DFT results

SnS2/HfS2 heterobilayer | HSE06 with r²SCAN's spin-orbit shift | theoretical energy gap of HfS2 2.01 eV | theoretical energy gap of SnS2 2.46 eV